formula	functional	remark	0 K thermochemical threshold energy [eV]
gas-phase ion-pair formation e⁻ + AlCl2(NHMe) → AlCl(NHMe)⁺ + Cl⁻ + e⁻	ωB97M-V//ωB97X-D3(BJ)	not checked against measurements	8.67